Computed values

formula & symmetry & case & method & remark & energy of formation [eV] \\
\hline
Hf3ZrS5Te3 & Pm & neutral Te vacancy (next to 1 Hf and 2 Zr), 24-atom cell, from the pure elements & BEEF-vdW & doubtful: it includes the strain energy of another functional's geometry & 2.4 \\